Formula & Case & Functional & Remark & Result \\
\hline
amorphous In-Ga-Zn-O (In:Ga:Zn = 2:3:1) & O atom (bonded to 2 In, 1 Ga and 1 Zn at 1.87 to 2.30 Å), defect-free, quenched sample 5 & HSE06 on r²SCAN geometries & such values missed their lab check; a learned potential made the glass & electric quadrupole coupling constant C_Q of the O-17 nucleus -2.18 MHz \\
non-crystalline InGaZnO4 formed by cooling at 3 kelvin per picosecond & O atom (bonded to 1 In, 2 Ga and 1 Zn; 3.27 Å from the defect) at an O vacancy holding one H (charge -1; as H on metal; the missing O was bonded to 1 In, 1 Ga and 2 Zn; nearest metals Zn at 1.3 Å, Ga at 1.9 Å, Zn at 1.9 Å, In at 2.6 Å and Ga at 3.2 Å) & r2SCAN & such values missed their lab check; a learned potential made the glass; it may ionize in a larger cell; metals trap two of the electrons, and in HSE06 such forms are almost never as stable as charge +1 & electric quadrupole coupling constant C_Q of the O-17 nucleus -1.75 MHz; asymmetry parameter of the nuclear quadrupole interaction 0.83 \\
a-In-Zn-O (cation ratio In:Zn = 2:1) & O atom (bonded to 2 In and 2 Zn; 2.76 Å from the defect) at an O vacancy holding two H (charge 0; as two H on metals; the missing O was bonded to 1 In and 2 Zn; nearest metals Zn at 2.0 Å, In at 2.1 Å, Zn at 2.3 Å, In at 3.4 Å and In at 3.4 Å) & HSE06 on r²SCAN geometries & such values missed their lab check; a learned potential made the glass & electric quadrupole coupling constant C_Q of the O-17 nucleus 2.64 MHz \\
amorphous In-Ga-Zn-O (In:Ga:Zn = 3:2:1) & O atom (bonded to 1 In and 2 Ga; 2.80 Å from the defect) at interstitial H (charge -1; as a hydroxyl; nearest metals Ga at 2.3 Å, Zn at 2.6 Å, In at 2.7 Å, Ga at 2.7 Å and Ga at 3.0 Å) & r2SCAN & such values missed their lab check; a learned potential made the glass; it may ionize in a larger cell; metals trap two of the electrons, and in HSE06 such forms are almost never as stable as charge +1 & electric quadrupole coupling constant C_Q of the O-17 nucleus 5.41 MHz; asymmetry parameter of the nuclear quadrupole interaction 0.47 \\
amorphous In-Ga-Zn-O (In:Ga:Zn = 1:4:1) & O atom (bonded to 1 In, 1 Ga and 2 Zn; 3.31 Å from the defect) at interstitial H (charge -1; as a hydroxyl; nearest metals Zn at 2.7 Å, In at 2.7 Å, In at 3.1 Å, Zn at 3.2 Å and Ga at 3.3 Å) & LAK on r²SCAN geometries & such values missed their lab check; a learned potential made the glass; metals trap two of the electrons, and in HSE06 such forms are almost never as stable as charge +1 & electric quadrupole coupling constant C_Q of the O-17 nucleus 2.26 MHz \\
a-In-Ga-O (cation ratio In:Ga = 1:5) & O atom (bonded to 1 In and 2 Ga; to 1 In and 3 Ga without the defect; 3.66 Å from the defect) at interstitial H (charge -1; as H on metal; nearest metals Ga at 1.5 Å, Ga at 2.6 Å, Ga at 2.7 Å, In at 2.8 Å and Ga at 3.1 Å) & LAK on r²SCAN geometries & such values missed their lab check; a learned potential made the glass; usually not the lowest form at this charge; includes a lasting rearrangement of the glass & electric quadrupole coupling constant C_Q of the O-17 nucleus 3.12 MHz \\
amorphous Ga-Zn oxide (Ga:Zn = 5:1) & O atom (bonded to 3 Ga and 1 Zn; 2.40 Å from the defect) at an O vacancy (charge +2; the missing O was bonded to 2 Ga and 1 Zn; nearest metals Ga at 2.0 Å, Ga at 2.1 Å, Zn at 2.5 Å, Ga at 3.6 Å and Zn at 3.7 Å) & LAK on r²SCAN geometries & such values missed their lab check; a learned potential made the glass & electric quadrupole coupling constant C_Q of the O-17 nucleus -1.57 MHz \\
a-Ga-Zn-O (cation ratio Ga:Zn = 2:1) & O atom (bonded to 3 Ga; 2.94 Å from the defect) at an O vacancy with one H 4.1 Å away (charge -1; as H on metal; the missing O was bonded to 2 Ga and 1 Zn; the metals nearest to the vacant site are Zn at 1.3 Å, Ga at 1.4 Å, Ga at 2.5 Å, Ga at 3.3 Å and Ga at 3.7 Å) & HSE06 on r²SCAN geometries & such values missed their lab check; a learned potential made the glass; metals trap two of the electrons; includes a lasting rearrangement of the glass & electric quadrupole coupling constant C_Q of the O-17 nucleus 5.63 MHz \\
amorphous In-Ga oxide (In:Ga = 2:1) & O atom (bonded to 3 In and 1 Ga at 2.01 to 2.26 Å), defect-free, quenched sample 8 & HSE06 on r²SCAN geometries & such values missed their lab check; a learned potential made the glass & electric quadrupole coupling constant C_Q of the O-17 nucleus -2.57 MHz \\
amorphous In-Zn oxide (In:Zn = 5:1) & O atom (bonded to 4 In; 2.39 Å from the defect) at an O vacancy with one H 2.3 Å away (charge -1; as H on metal; the missing O was bonded to 1 In and 2 Zn; the metals nearest to the vacant site are Zn at 1.5 Å, Zn at 1.6 Å, In at 1.8 Å, In at 3.0 Å and In at 3.7 Å) & LAK on r²SCAN geometries & such values missed their lab check; a learned potential made the glass; it may ionize in a larger cell; metals trap two of the electrons, and in HSE06 such forms are almost never as stable as charge +1 & electric quadrupole coupling constant C_Q of the O-17 nucleus 2.85 MHz \\
amorphous In-Zn oxide (In:Zn = 1:2) & O atom (bonded to 2 In and 2 Zn; 2.88 Å from the defect) at an O vacancy with one H 3.9 Å away (charge -1; as H on metal; the missing O was bonded to 1 In and 3 Zn; the metals nearest to the vacant site are In at 1.7 Å, Zn at 1.8 Å, In at 2.4 Å, In at 2.5 Å and Zn at 3.2 Å) & r2SCAN & such values missed their lab check; a learned potential made the glass; it may ionize in a larger cell; metals trap two of the electrons, and in HSE06 such forms are almost never as stable as charge +1; includes a lasting rearrangement of the glass; the sign means little, as η is near 1 & electric quadrupole coupling constant C_Q of the O-17 nucleus -1.42 MHz; asymmetry parameter of the nuclear quadrupole interaction 0.96 \\
a-Ga-Zn-O (cation ratio Ga:Zn = 1:1) & O atom (bonded to 1 Ga and 2 Zn; 1.85 Å from the defect) at interstitial H (charge +1; as a hydroxyl; nearest metals Ga at 2.4 Å, Ga at 2.4 Å, Zn at 2.5 Å, Zn at 2.6 Å and Zn at 2.9 Å) & r2SCAN & such values missed their lab check; a learned potential made the glass; the sign means little, as η is near 1 & electric quadrupole coupling constant C_Q of the O-17 nucleus -4.37 MHz; asymmetry parameter of the nuclear quadrupole interaction 0.95 \\
amorphous In-Ga-Zn-O (In:Ga:Zn = 2:1:3) & O atom (bonded to 1 In, 1 Ga and 1 Zn; 3.99 Å from the defect) at an O vacancy holding two H (charge +2; as one H on metal and a hydroxyl; the missing O was bonded to 3 In and 1 Zn; nearest metals In at 2.0 Å, Zn at 2.3 Å, In at 2.4 Å, In at 2.8 Å and Zn at 2.8 Å) & LAK on r²SCAN geometries & such values missed their lab check; a learned potential made the glass & electric quadrupole coupling constant C_Q of the O-17 nucleus 3.69 MHz \\
Ga2O3 (amorphous) & O atom (bonded to 3 Ga; 2.65 Å from the defect) at an O vacancy holding two H (charge 0; as two H on metals; the missing O was bonded to 3 Ga; nearest metals Ga at 1.9 Å, Ga at 2.2 Å, Ga at 2.6 Å, Ga at 2.7 Å and Ga at 2.9 Å) & HSE06 on r²SCAN geometries & such values missed their lab check; a learned potential made the glass & electric quadrupole coupling constant C_Q of the O-17 nucleus 4.75 MHz \\
a-In-Ga-O (cation ratio In:Ga = 1:2) & O atom (bonded to 1 In and 3 Ga; to 1 In and 2 Ga without the defect; 2.80 Å from the defect) at an O vacancy holding one H (charge -1; as H on metal; the missing O was bonded to 1 In and 2 Ga; nearest metals Ga at 1.6 Å, In at 1.7 Å, Ga at 2.1 Å, Ga at 3.2 Å and Ga at 3.8 Å) & HSE06 on r²SCAN geometries & such values missed their lab check; a learned potential made the glass; metals trap two of the electrons, and in HSE06 such forms are almost never as stable as charge +1 & electric quadrupole coupling constant C_Q of the O-17 nucleus 3.01 MHz \\
amorphous In-Ga-Zn oxide (In:Ga:Zn = 10:1:1) & O atom (of a hydroxyl; neighbours In at 2.20 Å (which has 4 O), Zn at 2.30 Å (5 O), In at 2.37 Å (6 O); H at 0.976 Å; 0.98 Å from the defect) at interstitial H (charge -1; as a hydroxyl; nearest metals Ga at 2.7 Å, Zn at 2.7 Å, In at 2.8 Å, In at 3.0 Å and In at 3.2 Å) & LAK on r²SCAN geometries & such values missed their lab check; a learned potential made the glass; it may ionize in a larger cell; metals trap two of the electrons, and in HSE06 such forms are almost never as stable as charge +1; includes a lasting rearrangement of the glass & electric quadrupole coupling constant C_Q of the O-17 nucleus -6.02 MHz; asymmetry parameter of the nuclear quadrupole interaction 0.42 \\